rev-vdW-DF2//r2SCAN+rVV10 run on XeF₂ on a Ge(100)-(2×1) slab whose dimer atoms each carry one Cl, coverage 0.78 per nm², reacted: split into Xe (unbound) and 2 × F (on Ge), 2 Xe-F bonds opened (remark: not checked against measurements; other products may be lower) finished: reactive adsorption energy from the gas (negative if exothermic) = -4.62 eV
HSE06 (relaxed in HSE06) run on interstitial F in amorphous InGaZnO4 (cooled at 270 K/ps), at a site where it rests at charge -1 as a fluoride ion, with F bonded to Zn at 2.09 Å, In at 2.17 Å, In at 2.23 Å, Fermi level at the conduction band minimum, against ½F2 (remark: a learned potential made the glass; not checked against measurements; one site in one model; includes a lasting rearrangement of the glass) finished: formation energy (charge -1) = -3.65 eV